GdBO3 in R-3c
functional: r2SCAN meta-GGA
density: 5.78 g/cm³
energy above competing phases: 43 meV/atom
cohesive energy: 7.01 eV/atom

YMn4Al8 in I4/mmm
functional: r2SCAN meta-GGA
density: 4.33 g/cm³
energy above competing phases: -9 meV/atom
cohesive energy: 3.89 eV/atom
states at Fermi level: 0.30 per eV per atom

YTiO2N in P212121
functional: r2SCAN meta-GGA
density: 5.30 g/cm³
energy above competing phases: 59 meV/atom
cohesive energy: 6.86 eV/atom

CsCuPd3Se4 in P3m1
functional: r2SCAN+rVV10
density: 5.02 g/cm³
energy above competing phases: 160 meV/atom
cohesive energy: 3.64 eV/atom

Al4Si33C36 in P1
functional: r2SCANh
density: 3.21 g/cm³
energy above competing phases: 53 meV/atom

Sc2SbSe in Pmmn
functional: r2SCAN meta-GGA
density: 5.16 g/cm³
energy above competing phases: 33 meV/atom
cohesive energy: 4.74 eV/atom
states at Fermi level: 0.44 per eV per atom

ThNi2Si2 in I4/mmm
functional: r2SCAN meta-GGA
density: 8.54 g/cm³
energy above competing phases: 15 meV/atom
cohesive energy: 5.76 eV/atom
states at Fermi level: 0.50 per eV per atom
observed: density = 8.49 g/cm³ (ThCr2Si2 type, X-ray density, X-ray diffraction)

Ba2ZnTaO6 in Fm-3m
functional: r2SCAN meta-GGA
density: 7.53 g/cm³
energy above competing phases: 82 meV/atom
cohesive energy: 5.78 eV/atom
states at Fermi level: 0.49 per eV per atom

Sr2MnFe3As4 in P42/mcm
functional: r2SCAN meta-GGA
density: 5.66 g/cm³
cohesive energy: 3.91 eV/atom
states at Fermi level: 0.101 per eV per atom

MgSiB2 in P42/mmc
functional: r2SCAN meta-GGA
density: 2.57 g/cm³
energy above competing phases: 296 meV/atom
cohesive energy: 4.54 eV/atom
states at Fermi level: 0.19 per eV per atom

YIn2O2 in P-3m1
functional: r2SCAN meta-GGA
density: 5.79 g/cm³
cohesive energy: 5.06 eV/atom
states at Fermi level: 0.17 per eV per atom

Ba5IrO8 in P-1
functional: r2SCAN meta-GGA
density: 6.41 g/cm³
cohesive energy: 5.22 eV/atom